First-principles data

## amorphous Si3N4 with 4.3 NH2 and 4.3 NH per nm² versus amorphous SiO2 with 4.1 OH per nm², initial uptake of MoCl5 with no inhibitor, precursor at 10 Pa
transition-state theory on optB88-vdW//r2SCAN+rVV10 (no better than guessing on published processes) results
remark: r2SCAN+rVV10 missed its lab check on sticking probabilities; first steps on ideal surfaces, not a film's selectivity; one patch of a glass that a learned potential made; the slab has a lower form; this approach missed its lab check on selectivity; uptake on Si3N4 may be too high; uptake on SiO2 may be too low
log10 of the ratio of the uptake rate on Si3N4 to that on SiO2 at 250 °C: 0.0
log10 of the ratio of the uptake rate on Si3N4 to that on SiO2 at 400 °C: 0.4
log10 of the ratio of the uptake rate on Si3N4 to that on SiO2 at 550 °C: 0.5